CCSD(T)//ωB97X-D3(BJ) predicts that dissociative electron ionisation of isolated Si(NCO)₃ (products: Si(NCO)₂, NCO⁺, 2 e⁻) (remark: not checked against measurements) has a 0 K thermochemical limit for the reaction of 14.91 eV.
ωB97M-V//ωB97X-D3(BJ) predicts that dissociative electron ionisation of isolated Al(OH)₃ (products: Al(OH)₂, OH⁺, 2 e⁻) (remark: not checked against measurements) has a 0 K thermochemical limit for the reaction of 18.54 eV.
PBE0-D3(BJ)//ωB97X-D3(BJ) gives the gas-phase dissociative ionization e⁻ + GaMe(NMe2)2 → GaMe(NMe2) + NMe2⁺ + 2 e⁻ (remark: not checked against measurements; a ground state's spin is unsure; the ion is taken intact, though it has a lower isomer) a 0 K thermochemical limit for the reaction of 11.72 eV.
r²SCAN-D4//ωB97X-D3(BJ) gives the gas-phase dissociative ionization e⁻ + AlMe2(SiMe3) → AlMe2 + SiMe3⁺ + 2 e⁻ (remark: not checked against measurements) a 0 K thermochemical limit for the reaction of 8.99 eV.
PBE0-D3(BJ)//ωB97X-D3(BJ) predicts that the gas-phase dissociative ionization e⁻ + ReO2H → ReO2 + H⁺ + 2 e⁻ (remark: not checked against measurements; a ground state's spin is unsure) has a 0 K thermochemical limit for the reaction of 16.84 eV.
r²SCAN-D4//ωB97X-D3(BJ) predicts that the gas-phase DEA channel SeO(OH)₂ + e⁻ → SeO(OH)⁻ + OH (remark: not checked against measurements) has a 0 K thermochemical limit for the reaction of 1.47 eV.
ωB97M-V//ωB97X-D3(BJ) predicts that the gas-phase dissociative electron attachment e⁻ + GeMe2(NH2) → GeMe2⁻ + NH2 (remark: not checked against measurements) has a 0 K thermochemical limit for the reaction of 2.01 eV.
r²SCAN-D4//ωB97X-D3(BJ) gives the loss of H⁻ from CH₂ on gas-phase electron attachment to leave neutral CH (remark: not checked against measurements) a 0 K thermochemical limit for the reaction of 4.01 eV.